Computed values

With r2SCAN+D3(BJ), we obtain for In3GaSe4 (Pm) a hole mass (harmonic mean over directions) of 0.234 m_e. With PW91, we obtain for monoclinic HfTiS2Se2 (#5) a hole mass (harmonic mean over directions) of 0.931 m_e. Calculations on orthorhombic tantalum(V) oxide (#25) (-3% (001) biaxial strain, out-of-plane dimension fixed) with r2SCAN+rVV10 yield a hole mass (harmonic mean over directions) of 1.873 m_e. With vdW-DF, we obtain for Mg3GeO4 (Cm) (remark: doubtful) a hole mass (harmonic mean over directions) of 2.027 m_e.